triclinic SnSi8C (P1), V_{Si}[0] defect (site 7 of 8), 30-atom host supercell | PBEsol | calculated HOMO-LUMO gap: 0.000 eV
hexagonal Ir-Al compound IrAl3 (P6_3/mmc) | r²SCAN+rVV10 | DOS near EF (about ±0.4 eV): 0.193 states/eV per atom